{"compound": "TaSi2CGe2", "space_group": "P3m1", "method": "TPSS", "remark": "doubtful: it includes the strain energy of another functional's geometry", "formation energy from the elements [eV per atom]": 0.32}